{"compound": "La2Ag4TlCd intermetallic", "space_group": "P4/mmm, tetragonal", "system": "+1.8% shear strain between [001] and [110]", "method": "vdW-DF-cx", "density of states within about 0.2 eV of the Fermi level [states/eV per atom]": 0.691}
{"compound": "tungsten titanium oxide WTiO4", "space_group": "Cmmm, orthorhombic", "method": "DFT-LDA", "density of states within about 0.2 eV of the Fermi level [states/eV per atom]": 0.564}
{"compound": "Ni2Mn2SiGe", "space_group": "Pmc2_1, orthorhombic", "method": "DFT (PBE)", "lattice constant a [Å]": 3.603, "lattice constant b [Å]": 7.005, "lattice constant c [Å]": 5.928}
{"compound": "MnCoPtNi", "space_group": "Pmmm", "method": "DFT (PBE)", "formation energy [eV/atom]": -0.13}